{"compound": "Rb₂PdF₅", "space_group": "#123", "system": "under 5 GPa pressure", "method": "GGA-PBEsol", "lowest optical phonon frequency at Γ (imaginary shown as negative) [cm^-1]": 71.80}
{"compound": "NiCo₂Pt", "space_group": "#123", "method": "EAM (force field)", "lowest optical phonon frequency at Γ (imaginary shown as negative) [cm^-1]": 150.5}
{"compound": "Sr₂TlTaO₆", "space_group": "#225", "method": "GGA-PBEsol", "lowest optical phonon frequency at Γ (imaginary shown as negative) [cm^-1]": -196.4, "⟨ε_∞⟩": 4.940, "zero-frequency electronic refractive index (directional average)": 2.223, "double refraction (n_e − n_o)": 0.000}
{"compound": "TaW₂", "space_group": "#63", "method": "r²SCAN", "lowest optical phonon frequency at Γ (imaginary shown as negative) [cm^-1]": 123.1}
{"compound": "Bi₂OSe₂", "space_group": "#12", "method": "SevenNet-0+D3(BJ) (machine-learned potential)", "lowest optical phonon frequency at Γ (imaginary shown as negative) [cm^-1]": 35.40}
{"compound": "MgS", "space_group": "#160", "method": "GGA-PBEsol", "lowest optical phonon frequency at Γ (imaginary shown as negative) [cm^-1]": 44.01, "⟨ε_∞⟩": 4.143, "zero-frequency electronic refractive index (directional average)": 2.035, "double refraction (n_e − n_o)": 0.009, "measured": "MgS (Fm-3m): refractive index 2.271 (at 589 nm, 298 K); MgS (rock-salt, Fm-3m): electronic permittivity 5.11"}
{"compound": "CsRbLi2SnSe4", "space_group": "P2", "method": "PET-OMAD-S+D3(BJ) (machine-learned potential)", "lowest optical phonon frequency at Γ (imaginary shown as negative) [cm^-1]": 45.37}
{"compound": "ZrTiMoN₃", "space_group": "#44", "method": "GGA-PBEsol", "lowest optical phonon frequency at Γ (imaginary shown as negative) [cm^-1]": -113.7}